DFT results

Pt6Zn2B (Fm-3m)
functional: r2SCAN
Vzz at the Pt nucleus: -7.59 ×10²¹ V/m²
asymmetry parameter η of the Pt EFG tensor: 0.00

NbMoIrPt (Pmmm, No. 47)
functional: r2SCAN
Vzz at the Pt nucleus: -3.39 ×10²¹ V/m²
asymmetry parameter η of the Pt EFG tensor: 0.41